Formula & Case & Functional & N↑ − N↓ summed over all Ga atoms [electrons] & N↑ − N↓ summed over all Mn atoms [electrons] & N↑ − N↓ summed over all N atoms [electrons] & N↑ − N↓ summed over all P atoms [electrons] \\
\hline
wurtzite gallium nitride & Mn$_{\mathrm{Ga}}$–P$_{\mathrm{N}}$ complex, charge q = 0, electron spin 2, symmetry ≈ C_3v & r2SCAN on HSE06 geometries & 0.12 & 3.75 & 0.26 & -0.14 \\